Calculated properties

GFN1-xTB (tight binding) gives monoclinic CSi7 (Cm) a volume of 18.9 Å^3/atom.